Compound; Symmetry; Functional; Remark; ΔHf [eV/atom]
Sc3AsSe; P21/m; r2SCAN+rVV10; doubtful: it includes the strain energy of another functional's geometry; -1.36
Au3Cu3Zn5; Cm, monoclinic; DFT (PBEsol); -; -0.17
Cd3Zr; Pm-3m, cubic; r2SCAN meta-GGA; -; -0.14
OSc3; R-3c, rhombohedral; r2SCAN meta-GGA; -; -1.59